Computed values

Th2Zn (I4/mcm), Cd_Zn center, Cd doping level: 12.5% by r2SCAN → density of states within about 0.4 eV of the Fermi energy 1.037 states/eV per atom